{"formula": "Tl4Y3PaTe8", "sg": "R-3m", "xc": "r2SCAN+rVV10", "NN Y–Te separation [Å]": 3.09, "NN Pa–Te separation [Å]": 3.14, "NN Tl–Te separation [Å]": 3.40}
{"formula": "CaSn5", "sg": "P6/mmm, no. 191", "case": "119Sn Mössbauer parameters", "xc": "DFT (r2SCAN)", "mean isomer shift δ with respect to CaSnO3 or SnO2 [mm/s]": 2.60}
{"formula": "Hf2TiNiCu2Al3", "sg": "Amm2", "xc": "DFT (r2SCAN)", "5d-projected local density of states at the Fermi level per eV per hafnium atom": 0.65, "3d-projected local density of states at the Fermi level per eV per titanium atom": 1.04, "3d-projected local density of states at the Fermi level per eV per nickel atom": 0.21, "3d-projected local density of states at the Fermi level per eV per copper atom": 0.14, "3p-projected local density of states at the Fermi level per eV per aluminum atom": 0.21}
{"formula": "Sc5RuAl2", "sg": "Pbam", "xc": "DFT (r2SCAN)", "CIE L*": 77, "a*": 3, "CIELAB b*": 1, "C* (CIELAB color)": 3}